{"compound": "Zn_Si in TiSi2(111) (C54 phase, Si termination, depth 0.6 Å)", "system": "axes chosen so that a < b < c", "method": "RPBE on rescaled rev-vdW-DF2 geometries", "remark": "the same calculation in rev-vdW-DF2 missed its lab check on pure metals; the clean surface is partly reconstructed", "substitutional formation energy E_form (Zn supplied by solid zinc, Si removed to solid silicon) [eV]": 0.55, "energy change on moving the impurity to this site from an equivalent site 4.4 Å below the surface [eV]": -0.33}
{"compound": "single Sb-for-Si substitution in the terminating Co/Si plane of CoSi(100)", "method": "RPBE on rescaled rev-vdW-DF2 geometries", "remark": "the same calculation in rev-vdW-DF2 missed its lab check on pure metals; the clean slab may be magnetic", "ΔE for host + SbH3(g) → host with Sb in place of one Si + 3/2 H2(g) + Si(s) [eV]": -1.06}
{"compound": "substitutional Pt at a top-layer Si site of the Si-terminated NbSi2(10-12) surface", "method": "BEEF-vdW on rescaled rev-vdW-DF2 geometries", "remark": "the same calculation in rev-vdW-DF2 missed its lab check on pure metals", "substitutional formation energy E_form (Pt supplied by solid platinum, Si removed to solid silicon) [eV]": 0.60, "energy change on moving the impurity to this site from an equivalent site 4.1 Å below the surface [eV]": -0.62}
{"compound": "Br occupying a single Si vacancy 0.6 Å below the δ-Ni2Si(100) surface with Ni termination", "system": "bromine atom shifts off its nominal site on relaxing, crystal axes b < a < c", "method": "rev-vdW-DF2", "remark": "this method missed its lab check on pure metals; the clean slab may be magnetic", "E_sub (Br from HBr(g) − ½H2(g), Si to Si(s)) [eV]": 0.20}
{"compound": "Si-terminated MnP-type RhSi(011) with one Si atom replaced by Al at a depth of 1.4 Å", "system": "indexed with b < a < c", "method": "BEEF-vdW on rescaled rev-vdW-DF2 geometries", "remark": "the same calculation in rev-vdW-DF2 missed its lab check on pure metals", "substitutional formation energy E_form (Al supplied by solid aluminum, Si removed to solid silicon) [eV]": 0.33, "energy change on moving the impurity to this site from an equivalent site 4.2 Å below the surface [eV]": 0.13}
{"compound": "C substituting for one Pd atom at a depth of 3.9 Å in Pd(100)", "system": "C displaced from the lattice site after relaxation", "method": "rev-vdW-DF2", "remark": "this method missed its lab check on pure metals", "C-on-Pd formation energy E_form (chemical potentials: gas-phase CH4 − 2 H2 for C, elemental solid for Pd) [eV]": 2.49}
{"compound": "Al-terminated RuAl(100) with one Ru atom 1.3 Å below the surface replaced by Sn", "method": "RPBE on rescaled rev-vdW-DF2 geometries", "remark": "the same calculation in rev-vdW-DF2 missed its lab check on pure metals; metastable, as the impurity lies lower away from the site", "formation energy of substitutional Sn on the Ru site (relative to bulk solid α-Sn and Ru) [eV]": 2.59, "energy change on moving the impurity to this site from an equivalent site 4.3 Å below the surface [eV]": 1.25}
{"compound": "Hf on Ru's site in amorphous Ru50Ta50", "system": "mean over sites", "method": "RPBE on r²SCAN geometries", "remark": "not checked against measurements; a learned potential made the glass; only 2 sites gave a value", "E_sub (vs. bulk Hf and bulk Ru) [eV]": 0.54}